| Compound | Space group | Case | Theory | Remark | Result |
|---|---|---|---|---|---|
| wurtzite AlN | P63mc | Bi on Al's site, charge +2, no free-carrier scattering, 1e20 defects/cm³, averaged over directions | r2SCAN + T-matrix and Boltzmann transport | this method missed its lab check on dopants that give free carriers; the defect's scattering is probably a little low | lattice thermal conductivity at 300 K (free paths limited by boundaries to 20 nm) 27.8 W/(m K); lattice thermal conductivity at 300 K (free paths limited by boundaries to 100 nm) 54.8 W/(m K); lattice thermal conductivity at 300 K (free paths limited by boundaries to 1000 nm) 78.3 W/(m K) |
| ZnInGaO$_4$ | R3m, No. 160 | vanadium incorporated on the zinc sublattice, ordered structure, charge state +3, phonon-carrier scattering neglected, defect concentration 1×10²⁰ cm⁻³, directionally averaged | PBEsol (partly with r2SCAN force constants) + T-matrix and Boltzmann transport | the same calculation in r2SCAN missed its lab check on dopants that give free carriers; the real, disordered material conducts heat much less well | lattice thermal conductivity at 300 K (with only the defect's mass change) 23.0 W/(m K) |
| zinc-blende AlAs | F$\bar{4}$3m, No. 216 | Co$_{\mathrm{Al}}$, defect density 1e20 cm-3, -1 charge state, 3 unpaired spins, electron-phonon scattering not included | r2SCAN + T-matrix and Boltzmann transport | this method missed its lab check on dopants that give free carriers; the defect's scattering is probably a little low; leaves out scattering by the defect's spin or reorientation | lattice thermal conductivity at 300 K (free paths limited by boundaries to 20 nm) 8.25 W/(m K); lattice thermal conductivity at 300 K (free paths limited by boundaries to 100 nm) 20.2 W/(m K); lattice thermal conductivity at 300 K (free paths limited by boundaries to 1000 nm) 41.6 W/(m K) |
| monoclinic HfO$_2$ | P2$_1$/c, No. 14 | H$_{\mathrm{i}}$, charge state -1, free-carrier scattering neglected, defect concentration 1×10²⁰ cm⁻³, lattice parameters a < b < c | HSE06 (partly with r2SCAN force constants) + T-matrix and Boltzmann transport | the same calculation in r2SCAN missed its lab check on dopants that give free carriers; the defect's scattering is probably a little low; the host's anharmonic force constants fit less well than usual | lattice thermal conductivity at 300 K (along a) 11.6 W/(m K); lattice thermal conductivity at 300 K (along b) 12.4 W/(m K); lattice thermal conductivity at 300 K (perpendicular to a and b) 9.95 W/(m K) |
| InAs | - | In-site Er, uncharged | PBEsol (partly with r2SCAN force constants) + T-matrix and Boltzmann transport | the same calculation in r2SCAN missed its lab check; the host's gap nearly or wholly closes in this functional | lattice thermal conductivity at 300 K (1e17 defects/cm³) 20.8 W/(m K); lattice thermal conductivity at 300 K (1e18 defects/cm³) 20.4 W/(m K); lattice thermal conductivity at 300 K (1e19 defects/cm³) 17.8 W/(m K); lattice thermal conductivity at 300 K (1e20 defects/cm³) 11.3 W/(m K); lattice thermal conductivity at 300 K (1e21 defects/cm³) 5.46 W/(m K) |
| sapphire (Al$_2$O$_3$) | - | Er$_{\mathrm{Al}}$, direction-averaged, at a neutral defect density of 1e20 cm^-3 | PBEsol (partly with r2SCAN force constants) + T-matrix and Boltzmann transport | the same calculation in r2SCAN missed its lab check; may not be converged in the phonon mesh | lattice thermal conductivity at 300 K (with only the defect's mass change) 26.3 W/(m K); lattice thermal conductivity at 300 K (with only the defect's force-constant change) 29.7 W/(m K) |
| zinc-blende BN | - | F$_{\mathrm{N}}$, charge state +2, free-carrier scattering neglected | r2SCAN + T-matrix and Boltzmann transport | this method missed its lab check on dopants that give free carriers; the defect's scattering is probably a little low | lattice thermal conductivity at 300 K (1e17 defects/cm³) 813 W/(m K); lattice thermal conductivity at 300 K (1e18 defects/cm³) 799 W/(m K); lattice thermal conductivity at 300 K (1e19 defects/cm³) 714 W/(m K); lattice thermal conductivity at 300 K (1e20 defects/cm³) 426 W/(m K); lattice thermal conductivity at 300 K (1e21 defects/cm³) 152 W/(m K) |
| 3C-SiC | - | Cu$_{\mathrm{i}}$, charge state +1, free-carrier scattering neglected | HSE06 (partly with r2SCAN force constants) + T-matrix and Boltzmann transport | the same calculation in r2SCAN missed its lab check on dopants that give free carriers; the defect's scattering is probably a little low; may not be converged in the phonon mesh | lattice thermal conductivity at 300 K (1e17 defects/cm³) 538 W/(m K); lattice thermal conductivity at 300 K (1e18 defects/cm³) 512 W/(m K); lattice thermal conductivity at 300 K (1e19 defects/cm³) 413 W/(m K); lattice thermal conductivity at 300 K (1e20 defects/cm³) 228 W/(m K) |
| wurtzite GaN | - | O$_{\mathrm{i}}$, q = +1, 1 unpaired spin, defect density 1e20 cm⁻³, without phonon-carrier scattering | PBEsol (partly with r2SCAN force constants) + T-matrix and Boltzmann transport | the same calculation in r2SCAN missed its lab check on dopants that give free carriers; the defect's scattering is probably a little low; leaves out scattering by the defect's spin or reorientation; from a small supercell, whose images affect the defect strongly | lattice thermal conductivity at 300 K (perpendicular to c) 123 W/(m K); lattice thermal conductivity at 300 K (along c) 117 W/(m K) |
| beta-Si$_3$N$_4$ | - | As$_{\mathrm{N}}$, 1×10²⁰ cm⁻³ neutral defects, As relaxed away from the ideal 6h N position | PBEsol (partly with r2SCAN force constants) + T-matrix and Boltzmann transport | the same calculation in r2SCAN missed its lab check; may not be converged in the phonon mesh; this method makes the pure crystal's conductivity far too high | lattice thermal conductivity at 300 K (perpendicular to c) 47.8 W/(m K); lattice thermal conductivity at 300 K (along c) 85.2 W/(m K) |
| cubic diamond (C) | - | substitutional vanadium impurity, defect density 1e20 cm-3, -1 charge state, 2 unpaired spins, electron-phonon scattering not included | PBEsol (partly with r2SCAN force constants) + T-matrix and Boltzmann transport | the same calculation in r2SCAN missed its lab check on dopants that give free carriers; leaves out scattering by the defect's spin or reorientation; from a small supercell, whose images affect the defect strongly | lattice thermal conductivity at 300 K (free paths limited by boundaries to 20 nm) 62.4 W/(m K); lattice thermal conductivity at 300 K (free paths limited by boundaries to 100 nm) 162 W/(m K); lattice thermal conductivity at 300 K (free paths limited by boundaries to 1000 nm) 299 W/(m K) |
| B3 AlP | - | H$_{\mathrm{P}}$, 1×10²⁰ cm⁻³ neutral defects, hydrogen relaxed off-site into a vacancy–interstitial-like configuration | PBEsol (partly with r2SCAN force constants) + T-matrix and Boltzmann transport | the same calculation in r2SCAN missed its lab check | lattice thermal conductivity at 300 K (free paths limited by boundaries to 20 nm) 8.43 W/(m K); lattice thermal conductivity at 300 K (free paths limited by boundaries to 100 nm) 14.3 W/(m K); lattice thermal conductivity at 300 K (free paths limited by boundaries to 1000 nm) 21.0 W/(m K) |